We ran DFT-r2SCAN on Li6Co3I14 [P-1] and found that its E_f is -0.77 eV/atom.